First-principles data

PdAs2F8 [C2/m] | r2SCAN+rVV10 | calculated least direct gap: 0.95 eV
CsIrO4 [C2/c] | HSE06 hybrid DFT | calculated least direct gap: 1.91 eV | calculated band gap with spin-orbit coupling: 1.93 eV | calculated least direct gap with spin-orbit coupling: 1.94 eV
C11H16ClN5O2 [Cc] | HSE06 hybrid DFT | calculated least direct gap: 4.81 eV | calculated band gap with spin-orbit coupling: 4.81 eV
KAgNi2F6 [P4/mmm] | HSE06 hybrid DFT | calculated least direct gap: 4.78 eV